Computed values

Q: What does PBEsol give for randomly placed Br atoms on Mo sites in Mo in Im-3m (3.0 per 100 lattice sites)?
A: The density is 10.4 g/cm³ and the volume change from the perfect crystal with as many sites (uncertain by 0.5 points or more) is 0.2 %.

Q: What does rev-vdW-DF2 give for solid Mg2(C8H11N2)2(tBu)2 (C8H11N2 has SMILES CC(C)N=Cc1ccc[n-]1) (molecular crystal, space group P-1, 1 formula unit per primitive cell)?
A: The density is 1.132 g/cm³ and the lowest optical phonon wavenumber at Γ is 45 cm-1.

Q: What does rev-vdW-DF2 give for solid Fe(C6H8P)(C5H5) (C6H8P has SMILES PCc1cc[cH-]c1) (molecular crystal, space group P21/c, 4 formula units per primitive cell)?
A: The density is 1.522 g/cm³, the lattice constant along the unique axis is 7.480 Å and the lowest optical phonon wavenumber at Γ is 4 cm-1.

Q: What does r²SCAN+rVV10 give for Hf0.75Zr0.25O2:Ti (3.12 cat%) in the monoclinic P21/c phase (stress-free, one quasi-random Hf23Zr8TiO64 cell)?
A: The density is 8.938 g/cm³ and the effective polar phonon frequency is 344 cm-1.

Task: estimate the rev-vdW-DF2 result for solid In2(C4H7O3)2(Me)4 (C4H7O3 has SMILES COC(=O)C(C)[O-]) (molecular crystal, space group P1, 1 formula unit per primitive cell).
Answer: density 1.779 g/cm³ and lowest optical phonon wavenumber at Γ 40 cm-1

Task: estimate the r²SCAN+rVV10 result for Hf0.5Zr0.5O2:Sn (6.25 cat%) in the monoclinic P21/c phase (clamped to the polar phase's (111) plane at -2% biaxial strain, in its own lowest orientation, one quasi-random Hf15Zr15Sn2O64 cell) (remark: the monoclinic phase is strongly distorted).
Answer: density 7.986 g/cm³ and effective polar phonon frequency 318 cm-1

Q: What does PBEsol give for randomly distributed Cu vacancies in Cu2Al3 in P-3m1, trigonal (6.0 per 100 lattice sites, or 15% of the Cu sites)?
A: The density is 4.43 g/cm³ and the volume change from the perfect crystal with as many sites (uncertain by 0.5 points or more) is -2.5 %.

Task: estimate the r²SCAN+rVV10 result for Li-Y co-doped wurtzite ZnO with 8.33% Li and 8.33% Y on the cation sites (stress-free, one quasi-random Zn40Li4Y4O48 cell).
Answer: density 5.437 g/cm³, effective polar phonon frequency (perpendicular to c) 382 cm-1 and effective polar phonon frequency (along c) 312 cm-1

Task: estimate the r²SCAN+rVV10 result for tetragonal P42/nmc Hf0.5Zr0.5O2 with Sr substituting 6.25% of the cation sites and charge-compensating vacancies on 3.12% of the O sites (clamped to the polar phase's (001) plane at +2% biaxial strain, in its own lowest orientation, one quasi-random Hf15Zr15Sr2O62 cell) (remark: the tetragonal cell is distorted, and is tetragonal only on average).
Answer: density 7.734 g/cm³ and effective polar phonon frequency 245 cm-1